DFT results

Sc3MgCu8 (space group P3m1) was studied in r2SCAN, where its absorption of a small sphere in water (400 to 700 nm) equals 20 μm²/μm³ and its absorption of a small sphere in water (700 to 1350 nm) equals 4.7 μm²/μm³.
Within r2SCAN, EuMgPb2 (space group P4/mmm) is found to have a states at the Fermi level of 0.49 per eV per atom.
Within r2SCAN, MnFe (space group Pmma) is found to have a wavelength (dip in reflectance) of 690 nm and a reflectance (dip in reflectance) of 51 %.
Within r2SCAN+rVV10, Ba2Sb2Te (space group I4/mmm) is found to have a states at Fermi level with spin-orbit coupling of 0.18 per eV per atom.
Y5Ni2Sb (space group I4/mcm) was studied in r2SCAN, where its field gradient Vzz (Ni) equals 2.99 ×10²¹ V/m², its field gradient's asymmetry (Ni) equals 0.96, its quadrupole coupling size (Ni) equals 11.7 MHz, its highest NQR line (Ni) equals 6.69 MHz, its field gradient Vzz (Sb) equals 0.85 ×10²¹ V/m² and its field gradient's asymmetry (Sb) equals 0.00.
KNaNbCl6 (space group P-31c) was studied in r2SCAN+rVV10, where its quadrupole coupling size (Na) equals 0.678 MHz, its highest NQR line (Na) equals 0.342 MHz, its field gradient Vzz (Nb) equals 14.2 ×10²¹ V/m², its field gradient's asymmetry (Nb) equals 0.04, its quadrupole coupling size (Nb) equals 110 MHz and its highest NQR line (Nb) equals 18.4 MHz.
Within r2SCAN+rVV10 shifted to the HSE06 gap, U(HPO3)2 (space group P-3m1) is found to have an onset of direct absorption at 1 per μm of 3.47 eV, a computed onset above band gap of 0.10 eV, an onset of direct absorption at 10 per μm of 6.55 eV, a direct absorption at 589 nm of 0.00 per μm and an efficiency of an ideal solar cell 0.5 μm thick by direct absorption of 0.7 %.
Within r2SCAN, Mg8Ir2Bi3 (space group Cmmm) is found to have an absorption of a small sphere in water (400 to 700 nm) of 19 μm²/μm³ and an absorption of a small sphere in water (700 to 1350 nm) of 5.3 μm²/μm³.
Within r2SCAN+U, Ca2YFe4SbO12 (space group P-1) is found to have a mean Bader charge (Ca) of 1.62 e, a mean Bader charge (Y) of 2.28 e, a mean Bader charge (Fe) of 1.84 e, a mean Bader charge (Sb) of 3.08 e and a mean Bader charge (O) of -1.33 e.
C12H19Ga (space group P-1) was studied in r2SCAN+rVV10, where its hole mass (at 4° from b) equals 6.8 m_e, its hole mass (at 4° from the normal to the bc plane) equals 13 m_e and its hole mass (at 3° from c) equals 26 m_e.
Within r2SCAN+rVV10, C10H12N4O4 (space group P21) is found to have a mean Bader basin volume (C) of 7.1 Å³, a mean Bader basin volume (H) of 5.0 Å³, a mean Bader basin volume (O) of 16.3 Å³ and a mean Bader basin volume (N) of 13.8 Å³.
Within r2SCAN+rVV10, KSr2SbBr8 (space group P2/m) is found to have a band centre from the valence band top (filled shells, Br 4p) of -1.58 eV.
Within r2SCAN, Cr2Rh3Cu (space group P4/mmm) (remark: metallic, and in good metals electrons carry most of the heat) is found to have a bulk over shear modulus of 2.12, a longitudinal sound speed of 5.67 km/s, a transverse sound speed of 3.05 km/s, a mean sound speed of 3.41 km/s, a Debye temperature of 428 K and a minimum lattice thermal conductivity of 1.2 W/(m K).
La8Ir3Te4Se (space group R-3m) was studied in r2SCAN+rVV10, where its states at the Fermi level equals 0.68 per eV per atom.
Sc3Si2 (space group P4/mbm) was studied in r2SCAN, where its interband ε2 (0.5 eV) equals 25, its interband ε2 (0.75 eV) equals 28, its interband ε2 (1 eV) equals 30, its interband ε2 (1.25 eV) equals 22, its interband ε2 (1.5 eV) equals 14 and its interband ε2 (2 eV) equals 18.
Within r2SCAN+rVV10, Tl4TeSe5 (space group I4/m) is found to have a colour CIELAB (L*) of 85, a colour CIELAB (a*) of 0.00, a colour CIELAB (b*) of 7 and a colour CIELAB (C*) of 7.